First-principles data

- Ca2Pd6Ga (space group C2/m): r²SCAN average bond length from Ca to its 17 closest atoms 3.283 Å